Computed values

## amorphous Hf65Al35 oxynitride with 50% N
r2SCAN with HSE06's shift results
remark: a learned potential made the glass
computed Tauc gap: 3.39 eV
refractive index at 633 nm: 2.314

## amorphous Mg36Si35Al29 oxide
HSE06 hybrid DFT results
remark: a learned potential made the glass
computed gap with tail states: 5.35 eV

## amorphous Bi63Pb17Te20 oxide
r2SCAN+rVV10 results
remark: a learned potential made the glass
density: 7.824 g/cm³
Young's modulus: 35.7 GPa
mean coordination of the cations: 4.80
mean bond length: 2.255 Å
formation energy: -1.25 eV/atom

## amorphous La50Al31Si19 oxide
r2SCAN meta-GGA results
remark: a learned potential made the glass
computed gap with tail states: 4.29 eV